## Pb2SnBr6 (space group #12)
r2SCAN+rVV10 results
net magnetic moment μ: 0.00 μ_B/atom

## DyYO2Se (space group #164), temperature: 300
Boltzmann equation in PET-OMat, on a structure that the potential relaxed and DFT didn't results
relative coherence contribution to the lattice thermal conductivity at 300 K (BTE, machine-learned potential): 2 %
relative contribution of four-phonon processes to the scattering of heat-carrying modes at 300 K, from the Boltzmann transport equation with a machine-learned potential: 6 %
phonon mean-free-path at a normalised accumulated thermal conductivity of 0.5 at 300 K (Peierls–Boltzmann equation, ML interatomic potential): 30.8 nm

## La3Th (space group P63/mmc)
r2SCAN+rVV10 results
formation energy per atom: 0.08 eV atom⁻¹

## Hf2Al (space group #140)
r2SCAN+rVV10 results
net magnetic moment μ: 0.00 μ_B/atom

## CaTiN2 (space group #129)
a calculation of effective masses (r2SCAN on HSE06's structure, without spin-orbit coupling) results
remark: or more
electron effective mass in the heaviest direction: 50 m0

## Li3Al2Nb3O12 (space group #146)
r2SCAN results
mean atomic volume: 10.0 Å³ per atom

## Hg3Sb2Se6 (space group #217)
r2SCAN+rVV10 results
net magnetic moment μ: 0.00 μ_B/atom

## SmSI (space group #59), temperature: 300
Boltzmann equation in r2SCAN+rVV10 results
orientation-averaged phonon thermal conductivity at 300 K from r²SCAN Boltzmann transport calculations: 1.74 W/m·K
lattice thermal conductivity along the least conductive direction at 300 K (BTE, r2SCAN): 0.39 W/m·K
lattice thermal conductivity anisotropy κ_max/κ_min at 300 K (dispersion-corrected r2SCAN): 6.3
mean phonon Γ/ω (r2SCAN+vdW, 300 K): 2.3 %
fraction of the phonon thermal conductivity carried by interband tunneling at 300 K (r2SCAN BTE): 4 %

## Li6NiSi2 (space group P3m1)
r2SCAN results
theoretical band gap: 0.00 eV

## Li2PdP (space group #216)
r2SCAN results
logarithmic average phonon frequency ω_log in r2SCAN: 12.4 meV
London magnetic penetration depth of the defect-free crystal from r2SCAN: 46 nm
ξ_clean (r²SCAN): 77 nm
relative spread of the superconducting gap Δk across the Fermi surface in r2SCAN: 30 %
r2SCAN-calculated λ × mean-squared phonon energy: 346 meV²

## Zr2SnB2 (space group R-3m)
PBEsol, quasi-harmonic to first order results
average linear thermal expansion coefficient at 300 K (PBEsol): 7.2 ppm/°C
average linear thermal expansion coefficient from 300 to 1000 K calculated with PBEsol: 8.4 ppm/°C
average Grüneisen parameter at 300 K (PBEsol): 1.47
thermal pressure coefficient αK_T at 300 K (PBEsol): 3.24 MPa/K

## InPb (space group #141)
isotropic Eliashberg theory in PBEsol results
superconducting transition temperature from isotropic Eliashberg theory: 4.2 K
expt.: InPb (phase not stated): superconducting temperature = 6.65 K

## SrSnS3 (space group #62)
r2SCAN+rVV10 results
heavier-carrier mean m*: 1.02 m0

## BaPtH6 (space group #166)
HSE06 results
theoretical direct gap Eg^dir: 3.71 eV

## Si(CN2)2 (space group #81)
r2SCAN, of the electrons alone results
birefringence magnitude: 0.319
optical index n: 1.609

## CsHgScSe3 (space group Cmcm)
r2SCAN results
remark: without LO-TO splitting
maximum zone-center phonon frequency (no LO-TO splitting): 241 cm-1

## BeScBr (space group #164)
linear response in PBEsol results
EPC constant λ: 0.47

## CsBeF3 (space group #36)
r2SCAN results
formation energy per atom: -3.38 eV atom⁻¹

## NaGaTe2 (space group I4/mcm)
derived from a calculation of effective masses (r2SCAN on HSE06+D3's structure, without spin-orbit coupling) results
contrast between the preferred directions of electrons and holes with the r2SCAN functional: 3.2

## HfW3O8 (space group #156)
HSE06 results
net magnetic moment μ: 0.00 μ_B/atom

## BeCdSi2As4 (space group #82)
HSE06 results
theoretical direct gap Eg^dir: 1.83 eV

## SrSmO(BO3) (space group #155)
PBEsol, for one domain at 0 K results
absolute c-axis piezoelectric strain coefficient d33: 0.0 pC/N

## TiGeO4 (space group #14)
r2SCAN results
net magnetic moment μ: 0.00 μ_B/atom

## LiBiO2 (space group Ibam)
r2SCAN results
formation energy per atom: -1.60 eV atom⁻¹